Calculations on a Ca<sub>2</sub>HfO<sub>4</sub>(111) slab in Pbam, No. 55 (outermost layer 2 O, subsurface CaO) with r²SCAN yield a specific surface energy of 1.21 J/m2.